Simulation summary

1. vanadium tantalum niobium oxide V2TaNbO8 [C2/m], +1.5% uniaxial strain along [100]: PBE net spin moment 0.33 Bohr magnetons per atom